With DFT-r2SCAN, we obtain for ZrAlSi (space group Cmcm) (remark: metallic, and in good metals electrons carry most of the heat) a B/G of 1.82, a speed of longitudinal sound waves of 6.92 km/s, a transverse sound velocity of 3.90 km/s, a mean acoustic wave velocity of 4.33 km/s, a Debye temperature of 503 K and a κ_L,min of 1.2 W/(m·K).
Calculations on CaPtGe2 (space group Cmcm) with DFT-r2SCAN yield a B/G of 2.50, a speed of longitudinal sound waves of 4.33 km/s, a transverse sound velocity of 2.21 km/s, a mean acoustic wave velocity of 2.48 km/s, a Debye temperature of 274 K and a κ_L,min of 0.67 W/(m·K).